First-principles data

According to ωB97M-V//ωB97X-D3(BJ), the gas-phase dissociation AlMe(nBu)⁺ → Al(nBu)⁺ + CH3 (remark: not checked against measurements) has a dissociation energy at 0 K of 3.51 eV.
At the ωB97M-V//ωB97X-D3(BJ) level, the gas-phase dissociation WHCl⁻ → WCl + H⁻ (remark: not checked against measurements) shows a dissociation energy at 0 K of 3.63 eV.
According to ωB97M-V//ωB97X-D3(BJ), anion dissociation (PHBr2⁻ → PBr2 + H⁻, gas phase) (remark: not checked against measurements) has a dissociation energy at 0 K of 3.86 eV.
According to ωB97M-V//ωB97X-D3(BJ), the gas-phase dissociation iPrOH⁺ → OiPr⁺ (rearranged) + H (parent molecule: isopropanol) (remark: not checked against measurements) has a dissociation energy at 0 K of 0.15 eV.
At the ωB97M-V//ωB97X-D3(BJ) level, the gas-phase dissociation CoCl2⁻ → CoCl⁻ + Cl (remark: not checked against measurements) shows a dissociation energy at 0 K of 5.33 eV.
According to ωB97M-V//ωB97X-D3(BJ), the gas-phase dissociation MoCl2(CO)2⁺ → MoCl2(CO) + CO⁺ (remark: not checked against measurements; a ground state's spin is unsure) has a dissociation energy at 0 K of 7.48 eV.
At the ωB97M-V//ωB97X-D3(BJ) level, anion dissociation (TaF2Cl3⁻ → TaFCl3⁻ + F, gas phase) (remark: not checked against measurements; spin-contaminated) shows a dissociation energy at 0 K of 5.96 eV.
According to ωB97M-V//ωB97X-D3(BJ), the gas-phase dissociation GeOF2⁻ → GeF2⁻ + O (remark: not checked against measurements) has a dissociation energy at 0 K of 4.55 eV.